First-principles data

Calculations on a free-standing (1̄11) slab of monoclinic (P21/c) Hf₀.₅Zr₀.₅O₂ with 6 cation layers (Hf and Zr in alternate planes, with 2 H2O taken up on each face, doped with 1 Si for Hf per 44 Å² cell, dopants in the second cation layer at the face with the higher vacuum level before doping) with one-shot HSE06 on r²SCAN+rVV10 orbitals and geometries (remark: the same calculation in r2SCAN+rVV10 missed its lab check) yield a segregation energy relative to the film center (negative = favorable) of -0.387 eV per Si.
Calculations on the reaction SiH3Cl(g) → SiH2Cl* + H* (dissociative adsorption) at the two atoms of one dimer (bare Ge and bare Ge) on Cl/Ge(001)-(2×1), Cl-covered everywhere but the reaction site (periodic surface cell, 2.56 nm²) with r²SCAN+rVV10 yield a formed Si-Ge bond length in the final state (FS) of 2.40 Å and a formed H-Ge bond length in the final state (FS) of 1.53 Å.
With r²SCAN ΔSCF on r²SCAN+rVV10 geometries, we obtain for a surface Hf atom (bonded to 6 O, and to O of the adsorbate; 2.0 Å below the adsorbate-free surface's top heavy atom) beside intact adsorbed MeOH on hydroxylated (1̄11) facet of m-HfO₂ bearing 2.3 terminal and 2.3 bridging OH groups plus 2.3 adsorbed H₂O per nm² (at a coverage of 0.76/nm²) (remark: its lab check passed, but had no case like this; less sure for a transition metal in a compound) an EB(Hf 4f7/2) − EB(substrate Hf 4f7/2) of 0.27 eV, a Hf 4f7/2 XPS shift due to initial-state effects, measured from the substrate's own peak of 0.15 eV and a final-state component of the Hf 4f7/2 CLS (referenced to the substrate line) of 0.12 eV.
Calculations on Nb-site In in niobium nitride (NbN) in P6̄m2, no. 187 (chemical potentials bounded by the elemental phases or spontaneous vacancy formation, competing compounds not considered) with optB86b-vdW on r²SCAN geometries (remark: not checked against measurements) yield a solution energy of In under Nb-rich conditions, relative to bulk In of 5.11 eV and a solution energy of In under N-rich conditions, relative to bulk In of 2.44 eV.
Calculations on Be-substituted rocksalt CaO (4 Be_Ca per 16-f.u. cell) (SG P1, 1 SQS cell, unstressed, pc axes a ≤ b ≤ c) with r²SCAN+rVV10 (remark: this method missed its lab check) yield a polar soft-mode frequency ωSM along a of 366 cm⁻¹, a soft-mode wavenumber along b of 226 cm⁻¹, a soft phonon frequency for polarization along c of 329 cm⁻¹, a relative weight of the soft mode in the phonon part of the permittivity (E ∥ a) of 0.08, a soft-mode fraction of the ionic dielectric tensor component ε_ion,bb of 0.07 and a fraction of the c-axis ionic permittivity due to the soft mode of 0.14.
Calculations on O at the coincidence interface of Cu(111) with two sheets of 2H-MoS2 (areal solute density 1/1.04 nm⁻², commensurate 19:12 surface cells, θ = 6.6°, ε(MoS₂) = -0.2%, -0.2%) with RPBE+D4 (remark: not checked against measurements; an idealized interface, with no sites tried inside the MoS2) yield an E_seg at the most stable segregation site, relative to an interstitial site in bulk Cu (negative if bound) of -1.02 eV.
With PBEsol on r²SCAN+rVV10 geometries, we obtain for a polar Pca2_1 Hf₀.₅Zr₀.₅O₂(001) slab between the O faces of two IrO₂(100) electrodes shorted together (8 cation planes thick, ordered alloy, rutile IrO2 strained to fit the film, abrupt single-domain model, polarization counted from cubic fluorite, with 1/2 O added and 1/2 H added for each outermost cation at its top interface, polarized away from the top interface) (remark: not checked against measurements; the reference film became distorted at an interface) an electron barrier shift ΔΦe at the upper interface (nonstoichiometric minus stoichiometric) of 0.21 eV.
With r²SCAN-D4/SMD//B3LYP-D4, we obtain for Si-Ge bond oxidation in an aqueous medium with H₂SO₅ as the oxidizing agent (SiGe represented by a SiH(OH)₂-GeH₃ cluster) (multi-step oxidation pathway, 3 extra explicit waters, 1 mol L⁻¹ pre-associated etchant) (remark: this method missed its lab check; ωB97M-V's barriers for Ge and SiGe are far above those from measured etch rates) an overall free-energy barrier ΔG‡ (25 °C, largest climb from the reactants or any earlier minimum) of 47.8 kJ/mol and a log10 of the per-bond transition state theory rate in s⁻¹ at 25 °C with 1 M preformed etchant complex of 4.4.
Calculations on GeO₂/Ge(111) interface with a nearby oxygen vacancy (3.0 Å into a-GeO₂ from interface 1, 2 Ge neighbors (EF = E_VBM of Ge, μ set by O₂ molecules)) with r2SCAN (remark: one site in one model; not converged with the cell's size; not checked against measurements) yield a defect formation energy in charge state +2 of 5.27 eV.
Calculations on an O vacancy near the interface of SiO₂ on the polar faces of GaN (1.1 Å into the amorphous SiO2 from interface 2, the N face, (000-1), of GaN against SiO2, total charge 0, reaction: Si-Si + H2O → Si-OH + H-Si) with RPBE (remark: one path at one site in one model; an end point may not be fully relaxed; not checked against measurements) yield an initial-state energy relative to the isolated neutral site and gas-phase H₂O of 0.18 eV and a relative energy of the transition state (zero: separated neutral site and H₂O gas molecule) of 2.28 eV.
Calculations on one NO molecule in SiO₂ (amorphous, low density) (lowest-energy site in one cell, centered 3.11 Å from the nearest atom of the pristine glass, shortest contact N–O 2.94 Å) with r²SCAN on r²SCAN+rVV10 geometries (remark: not checked against measurements; the glass is a bond-switching model; the search can miss sites where the gas takes an electron or reacts) yield a solution energy (relative to the free gas, negative if bound) of -0.13 eV.
With PBEsol, we obtain for Ti substituting for Si at the Σ11 (113)[1-10] symmetric tilt grain boundary in fluorite NiSi2 (one solute atom per 0.72 nm²) (remark: not checked against measurements) a segregation energy at the most stable site, relative to a substitutional site in bulk NiSi₂ (negative = favorable segregation) of -1.24 eV.
With RPBE at r²SCAN's lattice, we obtain for a complex of O-site C and Hf-site Sr in HZO (HfZrO₄) in Pc, no. 7 (orthorhombic (polar), (001) planes occupied alternately by Hf and Zr, defect charge -2, O site with CN = 4, C1 local symmetry) a C-O bond distance at the defect site of 1.565 Å.
With rev-vdW-DF2, we obtain for the band of the rock of CH2 bonded to C and three Ru (one mode per cell) at the reacting site before the step ZnEt* → Zn* + Et* (earlier: ZnEt2 dissociates at its bond to Et) on clean Ru(0001) surface (supercell cross-section 1.0 nm²) (remark: such values missed their lab check in r2SCAN+rVV10) a harmonic wavenumber of 595 cm⁻¹.
With r2SCAN, we obtain for an In atom (neighbours O at 2.07, 2.11, 2.16, 2.18, 2.24 and 2.24 Å; nearest metal Ga at 2.88 Å; 3.06 Å from the defect) at interstitial H (charge +1; as a hydroxyl; nearest metals Ga at 2.4 Å, Ga at 2.6 Å, Ga at 2.9 Å, Ga at 2.9 Å and In at 3.1 Å) in amorphous ternary oxide containing indium and gallium in a mole ratio of 1 to 5 (remark: not checked against measurements; a learned potential made the glass; includes a lasting rearrangement of the glass; without the cell's charged background, about 0.2 eV higher per unit of positive charge; with the core hole its sign may differ) an In 1s binding energy shift in the initial-state approximation, relative to the In mean in the pristine film of -0.34 eV and an initial-state contribution to the In 1s binding energy shift, referenced to the same atom with no defect present of 0.32 eV.
With LDA on r²SCAN+rVV10 geometries, we obtain for a free-standing (1̄11) slab of monoclinic (P21/c) ZrO₂ with 6 cation layers (2×1 cell, bare, 2 Al on Zr sites and 1 O vacancy per 89 Å² cell, dopants in the middle layers) (remark: not checked against measurements) a reaction energy for Al doping from corundum with monoclinic ZrO₂ as the by-product of 1.773 eV per Al and a magnitude of the doping-induced change in the vacuum-level step of 0.06 eV.